crystal, symmetry, theory, result, experimental value
FeGd2LuO6, No. 14, r2SCAN meta-GGA, maximum local magnetic moment 6.85 Bohr magnetons; magnetic polarization J 0.00 T; energy of the lowest non-ferromagnetic order relative to the ferromagnetic state -8 meV per magnetic atom, -
hetaerolite (Mn2O4Zn), -, HSE06 hybrid DFT, maximum local magnetic moment 3.30 Bohr magnetons; magnetic polarization J 0.00 T; energy of the lowest non-ferromagnetic order relative to the ferromagnetic state -51 meV per magnetic atom, -
Cl3MnTl, No. 62, r²SCAN+U+rVV10, maximum local magnetic moment 4.45 Bohr magnetons; magnetic polarization J 0.00 T; energy of the lowest non-ferromagnetic order relative to the ferromagnetic state -40 meV per magnetic atom, "Cl3MnTl (phase not stated): ordered moment = 4.7 μB (for Mn, 4.2 K, neutron diffraction)"
Eu3W2N7, I4/mmm, DFT (PBE), maximum local magnetic moment 6.42 Bohr magnetons; magnetic polarization J 1.30 T; absolute value of the spin polarization at EF 94 %; energy of the lowest non-ferromagnetic order relative to the ferromagnetic state 33 meV per magnetic atom, -
Cl9F2Mn2Na7, No. 12, r²SCAN+U, maximum local magnetic moment 4.20 Bohr magnetons; magnetic polarization J 0.00 T; energy of the lowest non-ferromagnetic order relative to the ferromagnetic state -22 meV per magnetic atom, -
Cs2CuSe4Zn2, No. 72, r²SCAN+rVV10, maximum local magnetic moment 0.30 Bohr magnetons; magnetic polarization J 0.00 T; energy of the lowest non-ferromagnetic order relative to the ferromagnetic state -34 meV per magnetic atom, -
Mn3SbSn2, No. 63, r2SCAN meta-GGA, maximum local magnetic moment 3.67 Bohr magnetons; magnetic polarization J 0.94 T; absolute value of the spin polarization at EF 18 %; energy of the lowest non-ferromagnetic order relative to the ferromagnetic state 87.3 meV per magnetic atom, -
Br4Eu7O7, No. 160, DFT (PBE), maximum local magnetic moment 6.34 Bohr magnetons; magnetic polarization J 0.56 T; absolute value of the spin polarization at EF 55 %, -